We ran PBE0 on AgAlTe2 (I-42d) and found that its theoretical width of the largest electronic gap close to E_F is 2.782 eV and its theoretical energy separation between the highest filled and lowest empty states is 2.782 eV. When it is measured, the band gap is 2.27 eV (chalcopyrite, direct).
We ran HSE06 on a neutral vacancy on the As sublattice (VAs) (next to 1 Al and 3 Ga) in GaAl2PAs2 (P3m1, no. 156) (supercell size: 24 atoms) (remark: doubtful: a missing or small moment may come from starting with too little spin, or none) and found that its theoretical width of the largest electronic gap close to E_F is 0.430 eV, its theoretical energy separation between the highest filled and lowest empty states is 0.000 eV, its total spin magnetic moment of the cell is 0.000 μB and its largest on-site spin moment is 0.000 μB.